At the one-shot HSE06 on r2SCAN+rVV10 orbitals and geometries level, a free-standing Hf0.5Zr0.5O2 slab (parent phase: monoclinic P21/c, orientation: (-111), cation layers: 5) (Hf and Zr in alternate planes, 2×1 cell, bare) (remark: this method missed its lab check; the k-mesh can miss a band edge) shows an IE from the bulk valence band edge (two-face mean) of 7.94 eV.